DFT results

oxygen hop across the O-Si⁴⁺-O unit at site 30 (Si-O-Si bridges of 128° and 138°) in model B of amorphous SiO2 at an applied strain of +8.0% by HSE06 (VASP, on relaxed structures, cutoff ev: 600, fock grid: Normal) -> energy after the jump minus energy before -2.91 eV, E_mig 1.34 eV
Se hopping along Si⁴⁺-O-Al(for Si⁴⁺) in amorphous SiO2, model B (across 2: Si-O-Si 117°) by PET-MAD (a learned potential) -> energy after the jump minus energy before -0.597 eV, E_mig 0.0542 eV
Si diffusion step along Si⁰–Si³⁺–O in SiO2/Si(001) interface model A (entry 1, d(Si–Si) = 2.39 Å, ∠Si–O–Si = 118°) at strain ε = +3.5% by PET-MAD (a learned potential) -> energy after the jump minus energy before 1.58 eV, E_mig 1.58 eV
B hop along O-Si(IV)-O (thick rough SiO2/Si(001) interface, model C, around site 24, θ(Si-O-Si) = 136° and 125°, strain ε = -2.0%, charge q = +1) by PET-MAD (a learned potential) -> energy after the jump minus energy before -0.344 eV, E_mig 2.50 eV
B hopping along Si³⁺-O-Ge(for Si⁴⁺) at a Si(001)/SiO2 interface, model B (across 5: Si-O-Si 137°) by PET-MAD (a learned potential) -> energy after the jump minus energy before -0.918 eV, E_mig 0.568 eV
Ga hopping along Sn(for Si²⁺)-O-Si²⁺ at a Si(001)/SiO2 interface, model B (across 13: Si-O-Si 143°) by PET-MAD (a learned potential) -> energy after the jump minus energy before 0.329 eV, E_mig 0.391 eV
Pt diffusion along Si⁴⁺–O–Si⁴⁺ in a-SiO2 (model A, crossing 6, ∠Si–O–Si = 126°) by HSE06 (CP2K, on relaxed structures) -> energy after the jump minus energy before 0.504 eV, E_mig 0.992 eV
Si hopping along Si⁴⁺-NH(for O)-Si⁴⁺ in amorphous SiO2, model G (across 21: Si-O-Si 130°) by r2SCAN (CP2K, relaxed, test path: True) -> energy after the jump minus energy before -0.910 eV, E_mig 0.811 eV
diffusion jump of As across Si(III)–O–Ge unit 10 (Ge in place of Si(IV), Si–O–Si angle of 138°) at the interface of SiO2 with (001)-oriented silicon in model B by HSE06 (CP2K, on a learned potential's structure, spin orbit: False) -> energy after the jump minus energy before -0.974 eV, E_mig 0.222 eV
boron migrating across site 30 along the Si²⁺-N-Si⁴⁺ bridge in +7.0%-strained Si(001)/SiO2 interface model B (bridging O replaced by N, Si-O-Si angle of 160°) by PET-MAD (a learned potential) -> energy after the jump minus energy before 0.0988 eV, E_mig 1.73 eV
Ge diffusion in a-SiO2 model G along Si⁴⁺–O–Si⁴⁺ linkage 21 (∠Si–O–Si = 130°) by PET-MAD (a learned potential) -> energy after the jump minus energy before -0.318 eV, E_mig 0.838 eV
phosphorus diffusion via Si⁰–Si²⁺–O in Si(110)/SiO2 interface model A (entry 40, d(Si–Si) = 2.33 Å, ∠Si–O–Si = 145°) with charge q = +1 by PET-MAD (a learned potential) -> energy after the jump minus energy before -0.871 eV, E_mig 0.461 eV